First-principles data

crystal, system, method, remark, mean ICOHP of the intact back bonds to Si before the modification (lifted surface Si bonded to 2 N of the added atoms) [eV], mean ICOHP of the intact back bonds to Si after the modification (lifted surface Si bonded to 2 N of the added atoms) [eV]
"N adsorbed on clean Si(100)-p(2×2) with tilted dimers, 10.2 atoms/nm²", 1.18 nm² surface cell, r2SCAN+rVV10, "a rebuilt layer, which a real surface needn't reach; from a provisional projection", -5.84, -4.51